Computed values

Formula & System & Functional & Remark & Result \\
\hline
hcp-Ru STGB (11$\bar{2}$1)[1$\bar{1}$00] with Sn solute & one solute atom per 0.84 nm² & r²SCAN & not checked against measurements; the host has moments that may be an artifact & free-surface segregation energy, ΔE$_{seg}$^FS, relative to substitutional solute in bulk Ru, for the lowest-energy site on either fracture surface (negative = segregation favored) -3.15 eV \\
Co at the coincidence interface of Ru(0001) with Ti-terminated TiN(111) & one solute atom per 1.01 nm², matched at 16:13 surface cells, rotated by 13.9°, TiN strained by 0.3% and 0.3% & r²SCAN & not checked against measurements; an idealized interface, with no sites tried inside the TiN; the conductor would break within itself first & E$_{seg}$^FS, solute from a bulk substitutional site in Ru to the Ru fracture surface (negative = binding) -0.40 eV \\